Li6Ir2Ga (R-3m, No. 166) by r2SCAN => width of the hyperbolic frequency range 0.23 eV, average imaginary part of the interband relative permittivity (800–2500 nm) 17
Sc2Mg3Cu2 (Cmmm, No. 65) by r2SCAN => width of the hyperbolic frequency range 0.00 eV, average imaginary part of the interband relative permittivity (800–2500 nm) 56
Rh5ZnB2 (Immm) by r2SCAN => width of the hyperbolic frequency range 0.00 eV, average imaginary part of the interband relative permittivity (800–2500 nm) 43
ZnGa2Al4 (P2_1/m, No. 11) by r2SCAN => width of the hyperbolic frequency range 0.00 eV, average imaginary part of the interband relative permittivity (800–2500 nm) 102
Ba2Cu3Au (Fmmm, No. 69) by r2SCAN => width of the hyperbolic frequency range 0.00 eV, average imaginary part of the interband relative permittivity (800–2500 nm) 22
MgGa4Al (P6/mmm, No. 191) by r2SCAN => width of the hyperbolic frequency range 0.00 eV, average imaginary part of the interband relative permittivity (800–2500 nm) 94
NiPt2Zn8 (Immm, No. 71) by r2SCAN => width of the hyperbolic frequency range 0.00 eV, average imaginary part of the interband relative permittivity (800–2500 nm) 39
BaAg3Zn2 (Cmcm, No. 63) by r2SCAN => width of the hyperbolic frequency range 0.00 eV, average imaginary part of the interband relative permittivity (800–2500 nm) 46
Rb (I4_1/amd, No. 141) by r2SCAN => width of the hyperbolic frequency range 0.00 eV, average imaginary part of the interband relative permittivity (800–2500 nm) 0.35
PdCu2Zn2 (Immm, No. 71) by r2SCAN => width of the hyperbolic frequency range 0.00 eV, average imaginary part of the interband relative permittivity (800–2500 nm) 23
Pd6Ge2Sb (P-62m, No. 189) by r2SCAN => width of the hyperbolic frequency range 0.00 eV, average imaginary part of the interband relative permittivity (800–2500 nm) 37
CaMg2Cu2Sn2 (R-3m, No. 166) by r2SCAN => width of the hyperbolic frequency range 0.03 eV, average imaginary part of the interband relative permittivity (800–2500 nm) 5.4
Sc2MgPd2Zn2 (C2/m) by r2SCAN => width of the hyperbolic frequency range 0.00 eV, average imaginary part of the interband relative permittivity (800–2500 nm) 39
CaPdSn4 (P21/m) by r2SCAN => width of the hyperbolic frequency range 0.00 eV, average imaginary part of the interband relative permittivity (800–2500 nm) 59
Ni4AlAs3 (P-6m2) by r2SCAN => width of the hyperbolic frequency range 0.00 eV, average imaginary part of the interband relative permittivity (800–2500 nm) 35
Zr8NbBi2 (C2/m, No. 12) by r2SCAN => width of the hyperbolic frequency range 0.00 eV, average imaginary part of the interband relative permittivity (800–2500 nm) 48
La2Pd2In (P4/mbm, No. 127) by r2SCAN => width of the hyperbolic frequency range 0.00 eV, average imaginary part of the interband relative permittivity (800–2500 nm) 37
La6InGa5 (Immm) by r2SCAN => width of the hyperbolic frequency range 0.00 eV, average imaginary part of the interband relative permittivity (800–2500 nm) 39
Au4In2Ga (Cmcm, No. 63) by r2SCAN => width of the hyperbolic frequency range 0.00 eV, average imaginary part of the interband relative permittivity (800–2500 nm) 57
LaCuAuSn2 (P4/nmm, No. 129) by r2SCAN => width of the hyperbolic frequency range 0.00 eV, average imaginary part of the interband relative permittivity (800–2500 nm) 33
MnAl (Pnma, No. 62) by r2SCAN => width of the hyperbolic frequency range 0.00 eV, average imaginary part of the interband relative permittivity (800–2500 nm) 26
Sr5Mg4Ag (P4/mmm, No. 123) by r2SCAN => width of the hyperbolic frequency range 0.00 eV, average imaginary part of the interband relative permittivity (800–2500 nm) 16
InBi3 (C222) by r2SCAN+rVV10 => width of the hyperbolic frequency range 0.00 eV, average imaginary part of the interband relative permittivity (800–2500 nm) 68
Pd3InBi2 (Cmcm, No. 63) by r2SCAN => width of the hyperbolic frequency range 0.00 eV, average imaginary part of the interband relative permittivity (800–2500 nm) 55